Simulation summary

Within rVV10, Nb$_3$VO$_{10}$ (space group #6) is found to have a volume per atom of 12.7 Å3/atom. Within PET-OMAD-S (machine-learned potential), SrAg$_2$Te$_2$ (space group #139) is found to have a volume per atom of 26.6 Å3/atom. antiperovskite Mn$_3$PtN (space group #221) was studied in optB88-vdW+SOC (remark: not the ground state), where its D(E) averaged from about 0.2 eV below to about 0.2 eV above E$_F$ equals 0.852 states/eV per atom, its maximum local spin moment equals 3.090 Bohr magnetons and its highest atom-resolved orbital moment m$_L$ in absolute value equals 0.071 Bohr magnetons. BeCdPb$_2$Bi$_4$ (space group #82) was studied in PBEsol, where its bulk modulus B$_0$ equals 38 GPa. Within HSE06, LiIn$_3$Mn$_4$Sn$_4$ (space group #107) is found to have a D(E) averaged from about 0.4 eV below to about 0.4 eV above E$_F$ of 0.267 states/eV per atom, a spin polarization near E$_F$ of 0.75 % and a maximum local spin moment of 4.443 Bohr magnetons. Within AM05, PdAgZn$_2$ (space group #225) is found to have a minimum optical phonon frequency ω$_{min}$ at the Γ point (imaginary modes negative) of 138.2 cm^-1. CdNiC$_2$O$_6$ (space group #148) (+1% biaxial strain in the (0001) plane) was studied in HSE06, where its calculated band gap equals 5.07 eV. BeHg$_4$Te$_5$ (space group #82) was studied in HSE06, where its formation energy equals -0.31 eV/atom. Within HSE12, Mg2CdIr9 (space group Imm2) is found to have a calculated band gap of 0.00 eV. CaAg$_2$GeS$_4$ (space group #23) (-0.75% uniaxial strain along [100]) was studied in PBEsol, where its volume per atom equals 21.0 Å3/atom. Within PBEsol, TaNiCuZn (space group #216) is found to have a formation energy of -0.13 eV/atom. Experimentally, unstrained Li2O (Fm-3m) has a refractive index of 1.644 (at 589.3 nm, 293 K). Li2O (space group Pnma) (-1.2% biaxial strain in the (001) plane) was studied in HSE06+BSE, where its binding energy of the lowest zero-momentum exciton equals 0.970 eV, its energy of the lowest optically active exciton equals 6.702 eV and its BSE refractive index at 589 nm equals 1.803. Within r2SCAN, Ra2SrBr6 (space group P-62m) is found to have a formation energy of -2.60 eV/atom. Within HSE06, V$_2$Co$_3$Al (space group #123) is found to have a volume per atom of 12.1 Å3/atom. MgSrAu2Zn2 (space group P-3m1) was studied in HSE06, where its D(E) averaged from about 0.2 eV below to about 0.2 eV above E$_F$ equals 0.308 states/eV per atom. Within PBEsol, Ba$_4$SnGeSeS$_7$ (space group #1) is found to have a formation energy of -1.48 eV/atom. Within revPBE0+SOC, HgSc4As4Se (space group R3m, #160) (-1.5% axial strain in the [11-20] direction) is found to have a calculated smallest valence-to-conduction band gap at the same k-point of 2.808 eV. Within SevenNet-l3i5 (machine-learned potential), FeCo$_2$In$_2$Ga$_2$ (space group #69) is found to have a formation energy of -0.03 eV/atom. Within HSE06, MnCoZn$_4$ (space group #123) (remark: doubtful) is found to have a volume per atom of 14.4 Å3/atom. ordered Mg$_{0.5}$Cd$_{0.5}$Te (space group #115) (+3% biaxial strain in the (001) plane) was studied in PBEsol (remark: without LO-TO splitting), where its maximum zone-center phonon frequency (no LO-TO splitting) equals 240 cm^-1. Within PBEsol, CaPb$_4$S$_5$ (space group #87) is found to have a m$_e$* of 0.25 m_e. Experimentally, unstrained Ni2B (I4/mcm) has a band gap of 0 eV (metallic, no gap). Ni$_2$B (space group #140) (+2.4% uniaxial strain along [001], other dimensions held) was studied in HISS, where its calculated band gap equals 0.00 eV. Within rVV10, WOF$_3$ (space group #63) is found to have a D(E) averaged from about 0.4 eV below to about 0.4 eV above E$_F$ of 0.589 states/eV per atom. Within r2SCAN+D4, BiTeO (space group #139) is found to have a D(E) averaged from about 0.2 eV below to about 0.2 eV above E$_F$ of 0.084 states/eV per atom.